* CrLiKO4 [I-4], +2% biaxial strain in (001), no Poisson relaxation: r²SCAN effective mass of electrons 4.70 m0
* Ca4N2HCl [R-3m]: r²SCAN effective mass of electrons 0.82 m0
* C14H14N4O6 [P-1]: GLLB-SC effective mass of electrons 5.02 m0
* HgPb3Se2Te2 [Amm2]: mBJ effective mass of electrons 0.26 m0
* ZrSSe [Pmn21]: HSE06+D3(BJ) effective mass of electrons 0.54 m0
* AlGaCu2S2Se2 [C2]: mBEEF effective mass of electrons 0.19 m0
* YSc2AlN4 [Cm]: r²SCAN effective mass of electrons 0.31 m0
* C2Cl3N [Cmc21], pressurized to 3 GPa: HSE06+D3 effective mass of electrons 1.11 m0
* C4H4O2 [P21], pressurized to 2 GPa: r²SCAN+D3(BJ) effective mass of electrons 1.59 m0
* IrSbP [P21/c], +0.8% isotropic strain within the (001) plane: TASK effective mass of electrons 1.36 m0
* Bi4Ba3O9 [R32]: PBEsol (remark: doubtful) effective mass of electrons 0.38 m0
* Ca4SbAsBr2 [I-4m2]: AM05 effective mass of electrons 0.40 m0
* SnH3Cl [Cmc21]: rVV10 effective mass of electrons 0.44 m0
* In2Si2O7 [Fd-3m], +3.6% shear strain between [001] and [110]: r²SCAN effective mass of electrons 0.30 m0
* CsAsO2 [P3121]: LDA effective mass of electrons 0.44 m0
* C2H6Mg [P21/c]: r²SCAN+D3(BJ) effective mass of electrons 0.47 m0
* Pb2MgSe3 [Immm]: PBEsol effective mass of electrons 0.18 m0
* C6H8In2O4 [P-1]: r²SCAN+D3(BJ) effective mass of electrons 0.72 m0
* PdSiS [Pca21]: r²SCAN effective mass of electrons 0.19 m0
* Bi4Lu2O9 [C2/m]: PBEsol effective mass of electrons 1.19 m0
* C6H8O4 [P1]: SCAN+rVV10 (remark: doubtful) effective mass of electrons 2.55 m0
* C18H16N2O4 [P-1]: r²SCAN+D3(BJ)-ATM (remark: doubtful) effective mass of electrons 3.08 m0
* C6H9N3S2 [P21]: rVV10 effective mass of electrons 1.80 m0
* C4H15B11Br6Pb [P-1]: r²SCAN+rVV10 effective mass of electrons 0.98 m0
* KPbBr3 [Pnma]: SCAN effective mass of electrons 0.66 m0
* MgGeO3 [P21/m]: rSCAN effective mass of electrons 0.39 m0
* HgMgGe2P4 [I-4], uniaxial strain ε = +1.2% along [001]: PBEsol+D3 effective mass of electrons 0.11 m0
* B3Sb2As [P3m1]: TASK effective mass of electrons 0.29 m0
* AlB3P3As [Cm]: vdW-DF-C09 effective mass of electrons 0.36 m0
* MgBeZn4S6 [Cm]: r²SCAN effective mass of electrons 0.25 m0
* C5H4N2O2 [P21/m]: r²SCAN+D3(BJ) (remark: doubtful) effective mass of electrons 2.96 m0
* PbCO3 [Pmmn], at 4 GPa: r²SCAN+rVV10 effective mass of electrons 1.30 m0